Computed values

Compound, Case, Method, Remark, Result
"GaInTe3 monolayer, α-In2Se3 structure, tellurium-gallium-tellurium-indium-tellurium from the bottom", "polar AbBaC stacking held at the lattice of the polar form, whose tetrahedral metal is at the bottom", LDA, "not checked against measurements; the gap closes away from the polar form, so it's sensitive to the k-mesh", energy relative to the polar form 17.03 meV per 5-atom cell
"α-In2Se3-type GaInSe2Te monolayer, atomic planes Se/Ga/Te/In/Se from bottom to top", "E(AbCaB) − E(polar, fourfold metal below), AbCaB with sixfold metals and centred middle anion in the polar cell", PBEsol, "not checked against measurements; rough, as the gap is nearly or fully closed; the gap closes away from the polar form, so it's sensitive to the k-mesh", energy relative to the polar form 144.10 meV per 5-atom cell
single quintuple layer of Ga2SSe2 in the α-In2Se3 type with Se-Ga-S-Ga-Se atomic sheets from the bottom, "second-lowest form kept from a search in a 1×1 cell, on the polar form's lattice, space group P1", r2SCAN+rVV10, "not checked against measurements; only roughly relaxed, and may have returned to the polar or another known form", energy relative to the polar form 21.00 meV per 5-atom cell; magnitude of the electrostatic potential step across it 0.13 V; thickness between its outer atomic planes 6.25 Å
"α-In2Se3-type AlInSSe2 monolayer, atomic planes Se/Al/S/In/Se from bottom to top", "the polar form is the one with its fourfold metal below, in a form with sixfold metals and the middle anion off-centre, on its own relaxed lattice", LDA, not checked against measurements, energy relative to the polar form 113.37 meV per 5-atom cell